First-principles data

When IrSnTe (space group #14) ((001) in-plane biaxial strain of -4.5%, no out-of-plane cell relaxation) is calculated with r²SCAN, the lowest optical phonon at the zone centre (negative if imaginary) is 71.68 cm⁻¹. We ran PET-OMat-S (machine-learned potential) on Y4Ir3Pd (space group P4/mmm) and found that its shear modulus (Hill average) is 27.23 GPa, its Young's modulus (Hill average) is 75.68 GPa, its elastic constant C11 is 160.7 GPa, its elastic constant C12 is 70.96 GPa, its elastic constant C13 is 108.2 GPa and its elastic constant C33 is 131.7 GPa. When V2PtSi2 (space group #71) is calculated with PET-OMat-S (machine-learned potential) (remark: without LO-TO splitting), the highest zone-center phonon is 536 cm-1. When In3Al3Sb2As4 (space group #156) (biaxially strained by -2% in the (11-20) plane) is calculated with r²SCAN, the lowest optical phonon at the zone centre (negative if imaginary) is 29.91 cm⁻¹. When Nb6CN5 (space group #164) is calculated with HSE (remark: without LO-TO splitting), the highest zone-center phonon is 708 cm-1. We ran PET-OMAD-S (machine-learned potential) on ZnInAsSe (space group #160) and found that its lowest optical phonon at the zone centre (negative if imaginary) is 45.01 cm⁻¹. When SrCuSb (space group #187) is calculated with MACE-MPA-0 (machine-learned potential), the formation energy is -0.69 eV/atom. When Mg2Cd2SSe3 (space group #156) ((11-20) in-plane biaxial strain of +2%, no out-of-plane cell relaxation) is calculated with DD-r2SCANH, the calculated smallest direct gap is 2.748 eV. When Mg3Cu2 (space group #164) (constrained to the Mg3Zn2 lattice) is calculated with r²SCAN, the resistivity from phonons at 300 K (in the basal plane) is 9.489 μΩ cm, the resistivity from phonons at 300 K (along c) is 9.043 μΩ cm, the electron-phonon coupling constant λ is 0.421 and the electrons' mean free path at 300 K is 10.57 nm. When CdZn2S2Se (space group #44) is calculated with Stillinger-Weber (force field), the highest zone-centre vibration of the computed cell is 449.3 cm⁻¹. When ZrS3 (space group P21/m) is calculated with r2SCAN+D3(BJ), the volume is 20.8 Å³/atom. When Be2Zn3Se4Te (space group #44) is calculated with r²SCAN, the lowest optical phonon at the zone centre (negative if imaginary) is 53.98 cm⁻¹, the mean electronic relative permittivity is 6.369 and the long-wavelength refractive index (mean over directions) is 2.524. We ran PET-OMat-S (machine-learned potential) on KSnSe2S (space group #2) (remark: doubtful: it relaxed to a cell whose proportions differ from the given one's by over 8%) and found that its highest zone-centre vibration of the computed cell is 416.8 cm⁻¹. When Pd2Cu3In (space group #189) is calculated with HISS, the calculated band gap is 0.00 eV. We ran LDA (VWN) on VInF3 (space group #221) and found that its magnetic moment is 0.00 μB/atom. We ran GGA-PBEsol on Hg4Se3Te (space group #160) (biaxially strained by -2.4% in the (11-20) plane) and found that its volume is 29.5 Å³/atom.